When AgBS₂ (#122) is calculated with MACE-MPA-0 (machine-learned potential), the shear modulus (Hill average) is 20.81 GPa, the Young's modulus (Hill average) is 57.69 GPa, the elastic constant C11 is 136.9 GPa, the elastic constant C12 is 81.38 GPa, the elastic constant C13 is 69.01 GPa and the elastic constant C33 is 84.57 GPa.